Crystal  Case  Method  Remark  Result
amorphous SiO2 with 4.1×10¹⁴ OH/cm²  reaction O-H* + RuO4 → O-RuO3(OH)* at a full inhibitor layer of benzotriazole (bound by benzotriazole + OH* → C6H4N3* + H2O; 2.1 per nm²), A = 1.45 nm² per cell  HSE06-D3(BJ)//r²SCAN+rVV10  not checked against measurements; its electronic state is in doubt; one patch of a glass that a learned potential made; the slab has a lower form  ETS − E(separated reactants) 1.11 eV; activation barrier from the adsorbed state 1.80 eV; transition-state destabilization by the inhibitor (positive if raised), inhibited minus uninhibited surface at their respective best sites 0.30 eV; reaction energy to the adsorbed products, relative to the separated reactants 0.89 eV
amorphous HfO2 with 6.7×10¹⁴ OH/cm²  reaction C2H5O* + H2 → EtOH + H* at a full inhibitor layer of ethanol (bound by EtOH + OH* → C2H5O* + H2O; 5.9 per nm²), A = 1.19 nm² per cell  HSE06-D3(BJ)//r²SCAN+rVV10  r2SCAN+rVV10 missed its lab check on layers' densities and losses; one patch of a glass that a learned potential made; the reference surface relaxed to a lower form  activation barrier from the adsorbed state 1.16 eV; ETS − E(separated reactants) 1.03 eV; reaction energy to the adsorbed products, relative to the separated reactants 0.87 eV; ΔE_rxn (separated reactants → separated products) 1.49 eV; gaseous product desorption energy 0.63 eV
a-InGaZnO4 at a low density of 5.24 g/cm³  O atom (bonded to 2 In, 1 Ga and 1 Zn; to 1 In, 1 Ga and 1 Zn without the defect; 2.72 Å from the defect) at an O vacancy (charge +2; the missing O was bonded to 1 In and 2 Zn; nearest metals Zn at 2.2 Å, In at 2.4 Å, Zn at 3.0 Å, Ga at 3.1 Å and Ga at 3.2 Å)  LAK on r²SCAN geometries  such values missed their lab check; a learned potential made the glass  NQCC C_Q for ¹⁷O 2.83 MHz
clean Ge(001)-2×1, strained by −1.5% in its plane  reaction SiH4(g) → SiH3* + H* (dissociative adsorption) at the two atoms of one dimer (bare Ge and bare Ge), 2.48 nm² cell  HSE06-D3(BJ)//r²SCAN+rVV10  not checked against measurements  pre-reaction adsorption energy, negative when bound -0.47 eV; reaction energy relative to the separated reactants -1.54 eV
NH(a) → H(a) + N(a) dissociation step on the Mo(111) facet  -  RPBE//rev-vdW-DF2  not checked against measurements  reaction energy with each species adsorbed separately -0.40 eV
Ru(0001) (clean)  band of the symmetric Ru-O stretch of O bonded to three Ru (2 modes per cell) at the reacting site after the step O2 → O* + O* (O2 dissociates at its O-O bond), in-plane cell area of 1.0 nm²  r²SCAN+rVV10  the product may have lower forms  mean internuclear distance r of the bonds taking part in the stretch 1.993 angstrom; Cartesian spring constant between the bonded atoms along the internuclear axis 9.7 eV/Å²
silicon  substitutional Ta atom, charge state +1, off-center Ta, free-carrier scattering neglected, defect concentration 1×10²⁰ cm⁻³  HSE06 (partly with r²SCAN force constants) + T-matrix and Boltzmann transport  the same calculation in r2SCAN missed its lab check on dopants that give free carriers; from a small supercell, whose images affect the defect strongly  mean phonon scattering rate at 1 THz due solely to defect-induced IFC changes 0.23 ns⁻¹; mean phonon scattering rate at 1.5 THz due solely to defect-induced IFC changes 1.3 ns⁻¹; mean phonon scattering rate at 2 THz due solely to defect-induced IFC changes 5.3 ns⁻¹; mean phonon scattering rate at 3 THz due solely to defect-induced IFC changes 80 ns⁻¹; mean phonon scattering rate at 4 THz due solely to defect-induced IFC changes 140 ns⁻¹; mean phonon scattering rate at 6 THz due solely to defect-induced IFC changes 110 ns⁻¹
Ba-substituted perovskite SrTiO3 (1 Ba on Sr sites per 4 formula units)  (001) film clamped to the lattice of SrVO3, space group Cmm2, pseudocubic axes a ≤ b  LDA  the same calculation in PBEsol on the r2SCAN+rVV10 structure missed its lab check; for one orientation of the dopants  optical dielectric constant ε_opt (E ∥ a) 6.33; high-frequency relative permittivity ε∞ in the b direction 6.26; c-axis electronic dielectric constant 5.65
amorphous SiC:H dielectric whose H atomic fraction is 42% (represented by Si40C44H60)  reaction Si-H + H2 → Si-H + H2 of one molecule with one Si-H bond, single representative bond, r = 1.48 Å, attacked Si: r(Si-H) = 1.48 Å, r(Si-C) = 1.85/1.87/1.89 Å, leaving H: bound to 1 Si  rev-vdW-DF2 on r²SCAN+rVV10 geometries  barely checked against measurements; the glass is a bond-switching model; other bonds change too; probably about 0.2 eV too low, to judge by coupled cluster on molecules  saddle-point energy (isolated molecule + pristine glass taken as zero) 2.71 eV; reaction barrier measured from the molecule's most stable state beside the bond 2.82 eV
gas-phase reaction e + MoH2F3 → MoH2F2 + F⁺ + 2e  -  CCSD(T)//ωB97X-D3(BJ)  not checked against measurements; a ground state's spin is unsure  thermochemical reaction threshold ΔE(0 K) 21.71 eV
grain-boundary W in fcc Cu, S11 (113)[1-10] symmetric tilt boundary  Γ = 1/0.85 atoms/nm²  r2SCAN  not checked against measurements  segregation energy to the free surface, referenced to a substitutional solute in bulk Cu, without solute migration to another surface site after cleavage (negative favours segregation) 1.13 eV